First-principles data

Calculations on Bi-II with PBEsol yield a shortest distance from Bi to another atom of 3.177 Å.
Calculations on BiSe [P21/c] with PBE+D3(BJ) yield a shortest distance from Bi to another atom of 2.762 Å.